First-principles data

Calculations on the gas-phase reaction Pt(CH3)2(cod) → Pt(CH3)(cod) + CH3 (cod: 1,5-cyclooctadiene) with optB88-vdW//PBE0-D3(BJ) (remark: not checked against measurements) yield a molar reaction enthalpy at 298 K of 289.3 kJ/mol.

Calculations on the exchange reaction Ti(CH<sub>3</sub>)Cl<sub>3</sub>(g) + Si<sub>2</sub>H<sub>6</sub>(g) → TiH(CH<sub>3</sub>)Cl<sub>2</sub>(g) + SiH<sub>3</sub>SiH<sub>2</sub>Cl(g) with PBE0-D3(BJ)//ωB97X-D3(BJ) (remark: not checked against measurements) yield a ΔH of reaction at 298 K of 107.8 kJ/mol.